Computed values

Q: What does SevenNet-0 (machine-learned potential) give for orthorhombic VGeO4 in Cmmm (SL with (m, n) = (1, 1))?
A: The volume is 10.1 Å³ per atom.

Q: What does PBE give for trigonal Al2B2N2AsP in P3m1 (SL with (m, n) = (3, 3))?
A: The volume is 12.1 Å³ per atom.

Q: What does PET-MAD-S 1.6 (machine-learned potential) give for monoclinic Ga3Al3P2As2Sb2 in Pm (SL with (m, n) = (1, 1))?
A: The volume is 23.9 Å³ per atom.

Task: estimate the MACE-MPA-0+D3(BJ) (machine-learned potential) result for monoclinic GeSiO4 in P21.
Answer: volume 14.5 Å³ per atom

Q: What does r2SCAN give for Nb2CN in P-6m2 (2 + 2 superlattice)?
A: The volume is 11.2 Å³ per atom.

Task: estimate the Stillinger-Weber (force field) result for Cd2ZnS3 in P3m1.
Answer: volume 23.0 Å³ per atom

Task: estimate the PET-OMat-S (machine-learned potential) result for rhombohedral Ni6FePt intermetallic in R-3m (SL with (m, n) = (2, 2)).
Answer: volume 11.6 Å³ per atom

Task: estimate the MACE-MPA-0 (machine-learned potential) result for In2MnAlO6 in P-3m1 (2 + 2 superlattice).
Answer: volume 11.7 Å³ per atom